Computed values

At the DFT-r2SCAN level, scandium molybdenum nitride (ScMoN3) in No. 62 shows an enthalpy of formation of -0.9 eV/atom.

At the r²SCAN+U level, silver titanium fluoride (Ag3Ti2F14) in No. 2 shows an enthalpy of formation of -2.5 eV/atom.

According to r²SCAN+rVV10, calcium europium bismuth oxide (Ca2Eu2Bi2O) in No. 139 has an enthalpy of formation of -1.8 eV/atom.

According to DFT-r2SCAN, AgBPO2F5 in No. 1 has an enthalpy of formation of -2.5 eV/atom.

According to r²SCAN+rVV10, hexagonal ZnIn2S4 in No. 156 has an enthalpy of formation of -0.8 eV/atom.

According to DFT-r2SCAN, vanadium hydride (V2H) in No. 115 has an enthalpy of formation of -0.1 eV/atom.

At the DFT-r2SCAN level, double perovskite Cs2NaScBr6 in Fm-3m shows an enthalpy of formation of -2.0 eV/atom.

At the r²SCAN+rVV10 level, chromium tungsten oxide (CrWO4) in No. 12 shows an enthalpy of formation of -2.4 eV/atom.

At the r²SCAN+rVV10 level, lithium silver vanadium oxide (LiAg2VO4) in No. 15 shows an enthalpy of formation of -1.6 eV/atom.

According to DFT-r2SCAN, cesium manganese antimonide (CsMn2Sb2) in No. 59 has an enthalpy of formation of -0.4 eV/atom.

According to DFT-PBEsol, K4PbO3 in P-1 has an enthalpy of formation of -1.2 eV/atom.

At the DFT-r2SCAN level, Rb4CuO4 in C2/m shows an enthalpy of formation of -1.1 eV/atom.

At the r²SCAN+rVV10 level, intermetallic PdTlPb in No. 127 (non-spin-polarized) shows an enthalpy of formation of -0.2 eV/atom.

According to DFT-r2SCAN, intermetallic YRu2Be2 in No. 139 (non-spin-polarized) has an enthalpy of formation of -0.2 eV/atom.

According to DFT-r2SCAN, lutetium neptunium fluoride (LuNpF6) in No. 31 has an enthalpy of formation of -4.3 eV/atom.

At the DFT-r2SCAN level, rubidium chromium telluride (Rb2CrTe2) in No. 72 shows an enthalpy of formation of -0.9 eV/atom.

At the DFT-r2SCAN level, CrRuSbO6 in No. 102 shows an enthalpy of formation of -1.7 eV/atom.

At the DFT-PBE level, CaBrCl in No. 10 shows an enthalpy of formation of -2.3 eV/atom.

According to DFT-r2SCAN, rubidium iron nickel arsenide (RbFe4Ni3As2) in No. 166 has an enthalpy of formation of -0.2 eV/atom.

According to r²SCAN+D4, C3O3N3Cl3 in C2 has an enthalpy of formation of -0.3 eV/atom.

At the r²SCANh level, NaAlS2 in I-42d shows an enthalpy of formation of -1.4 eV/atom.

According to r²SCAN+rVV10, tantalum telluride (Ta2Te3) in No. 12 (non-spin-polarized) has an enthalpy of formation of -0.4 eV/atom.

According to r²SCAN+rVV10, calcium lead osmium oxide (CaPb2OsO6) in No. 14 has an enthalpy of formation of -1.7 eV/atom.

At the r²SCAN+U level, iron vanadium oxide (Fe2VO4) in No. 12 shows an enthalpy of formation of -1.9 eV/atom.